B2GP-PLYP-D3(BJ)//ωB97X-D3(BJ) predicts that the gas-phase dissociative electron attachment e⁻ + AsH2(tBu) → AsH(tBu) + H⁻ (remark: not checked against measurements) has a thermochemical threshold energy at 0 K of 2.52 eV.
CCSD(T)//ωB97X-D3(BJ) predicts that the gas-phase dissociative ionization e⁻ + P(tBu)Cl2 → PCl2 + tBu⁺ + 2 e⁻ (remark: not checked against measurements) has a thermochemical threshold energy at 0 K of 9.65 eV.
ωB97M-V//ωB97X-D3(BJ) predicts that dissociative electron attachment to gas-phase Ga(O₂CH)₃ forming O₂CH⁻ and Ga(O₂CH)₂ (remark: not checked against measurements) has a thermochemical threshold energy at 0 K of 1.14 eV.
ωB97M-V//ωB97X-D3(BJ) gives the gas-phase dissociative ionization e⁻ + GeCl3(NHMe) → GeCl2(NHMe)⁺ + Cl + 2 e⁻ (remark: not checked against measurements) a thermochemical threshold energy at 0 K of 11.31 eV.